DFT results

| Formula | Symmetry | System | Theory | Remark | Result |
|---|---|---|---|---|---|
| SiO₂ | No. 122 | - | DFT-r2SCAN | - | mean phonon frequency (Si) 612 cm-1; mean phonon frequency (O) 545 cm-1 |
| AuAgBaGeSe₄ | No. 5 | - | r2SCAN + spin-orbit coupling | The undoped crystal's own electrons and holes change the coefficient by 10 μV/K or more up to 10¹⁸ per cm³ at 600 K and up to 10¹⁹ at 900 K, and the second set's often at heavier doping and lower temperature too. Those values hang on the gap, and on giving electrons and holes the same relaxation time. r2SCAN usually makes a gap too narrow. HSE06 gives these bands a gap of 0.81 eV | undoped Seebeck coefficient (third, 300 K) -130 μV/K; undoped Seebeck coefficient (third, 600 K) -77 μV/K; undoped Seebeck coefficient (third, 900 K) -63 μV/K |
| fredrikssonite (Mg₂MnO₅B) | - | - | r2SCAN+U | - | nearest neighbours (B–O) 1.38 Å; nearest neighbours (Mn–O) 1.92 Å; nearest neighbours (Mg–O) 2.00 Å |
| MnLaOSe₂ | No. 12 | - | DFT-r2SCAN | - | magnetic moment 0.80 μB/atom |
| NiMgSrF₆ | No. 163 | - | r2SCAN+U | - | isochoric specific heat at 298 K 0.669 J/(g K) |
| Ba2SrS3 | Immm | electrons | r2SCAN + spin-orbit coupling | - | Seebeck coefficient at 900 K (doping 1e+18 per cm³) -643 μV/K; Seebeck coefficient at 900 K (doping 1e+19 per cm³) -446 μV/K; Seebeck coefficient at 900 K (doping 1e+20 per cm³) -252 μV/K; Seebeck coefficient at 900 K (doping 1e+21 per cm³) -92 μV/K |
| CaZn2Sb2 | P-3m1 | electrons | HSE06 + spin-orbit coupling | - | highest power factor over relaxation time (300 K) 17 ×10¹⁰ W/(m K² s); highest power factor over relaxation time (600 K) 46 ×10¹⁰ W/(m K² s); highest power factor over relaxation time (900 K) 77 ×10¹⁰ W/(m K² s) |
| Cu₂AgSbS₄ | No. 121 | - | DFT-r2SCAN | - | rms displacement at 298 K (S, c) 0.118 Å; rms displacement at 298 K (S, perpendicular to c) 0.111 Å |
| NaYGeO4 | Pnma | - | DFT-r2SCAN | - | electronic permittivity 3.07; ionic permittivity 5.31; refractive index 1.75; birefringence 0.044; reflectance below the gap 0.075; electronic polarisability 9.43 Å³ per formula unit |
| Dy2Sn2O7 | Fd-3m | - | DFT-r2SCAN | - | nearest neighbours (Sn–O) 2.05 Å; nearest neighbours (Dy–O) 2.25 Å |
| stannite SnCdCu₂Se₄ | - | - | DFT-r2SCAN | - | mean linear thermal expansion (100 K) 5.5 ppm/K; mean linear thermal expansion (200 K) 8.5 ppm/K; mean linear thermal expansion (300 K) 9.3 ppm/K; mean linear thermal expansion (400 K) 9.6 ppm/K; mean linear thermal expansion (500 K) 9.7 ppm/K; mean linear thermal expansion (700 K) 9.9 ppm/K |
| HfAl4C4 | P-3m1 | - | PBEsol + spin-orbit coupling | - | resistivity at 300 K 58.0 μΩ cm |
| AlIn₄AgTe₈ | No. 111 | T = 600 K | r2SCAN+rVV10 | - | frequency below which heat is carried (50%) 23 cm-1; frequency below which heat is carried (90%) 53 cm-1 |
| IrCa₃O₆ | No. 148 | - | DFT-r2SCAN | - | mean phonon frequency (Ca) 231 cm-1; mean phonon frequency (Ir) 198 cm-1; mean phonon frequency (O) 421 cm-1 |
| MoDyB₄ | No. 55 | - | DFT-HSE06 | - | undoped conductivity over relaxation time (300 K) 0.00033 ×10¹⁸ per Ω m s; undoped conductivity over relaxation time (600 K) 0.13 ×10¹⁸ per Ω m s; undoped conductivity over relaxation time (900 K) 1.1 ×10¹⁸ per Ω m s |
| PdGeS₃ | No. 12 | - | r2SCAN + spin-orbit coupling | The undoped crystal's own electrons and holes change the coefficient by 10 μV/K or more up to 10¹⁸ per cm³ at 900 K, and the second set's often at heavier doping and lower temperature too. Those values hang on the gap, and on giving electrons and holes the same relaxation time. r2SCAN usually makes a gap too narrow. HSE06 gives these bands a gap of 2.22 eV | undoped Seebeck coefficient (900 K) -421 μV/K |
| La3O4Br | Cmcm | at 600 K | DFT-r2SCAN | - | cubic forces at classical thermal displacements percent of harmonic 21; four phonon percent of heat carrying phonons scattering 19; tunnelling percent of conductivity 18 |
| Ba₃SiS₅ | No. 62 | - | r2SCAN+rVV10 | - | rms displacement at 298 K (S, a) 0.109 Å; rms displacement at 298 K (S, b) 0.108 Å; rms displacement at 298 K (S, c) 0.112 Å |
| AlFeSm₃S₇ | No. 173 | - | r2SCAN and PBEsol+U | - | largest longitudinal e 1.12 C/m²; largest longitudinal d 18.6 pC/N; largest shear d 20.0 pC/N; size of hydrostatic d 5.5 pC/N; largest longitudinal g 106 mV m/N; largest thickness coupling k2 8.0 % |
| ordered AuBSe₁.₅S₀.₅ | No. 5 | - | DFT-r2SCAN | has imaginary modes; without LO-TO splitting | highest zone-center phonon 589 cm-1 |
| AlPO₄ | No. 4 | - | DFT-r2SCAN | - | largest Pockels coefficient 0.32 pm/V; largest n3r 0.98 pm/V; largest n3r over the permittivity along the field 0.26 pm/V |
| ordered Sc₀.₂₅Al₀.₇₅N | No. 8 | T = 300 K | DFT-r2SCAN | - | median free path (heat carriers) 130 nm; median speed (heat carriers) 5.0 km/s; median lifetime (heat carriers) 24 ps |
| CuSm₃SiS₇ | No. 173 | - | DFT-r2SCAN | - | mean longitudinal polar phonon 31 meV |
| LiSbS₂ | No. 15 | - | DFT-r2SCAN | - | vibrational free energy (50 K) 30 meV/atom; vibrational free energy (100 K) 25 meV/atom; vibrational free energy (200 K) 4 meV/atom; vibrational free energy (298 K) -29 meV/atom; vibrational free energy (600 K) -170 meV/atom; vibrational free energy (1000 K) -417 meV/atom |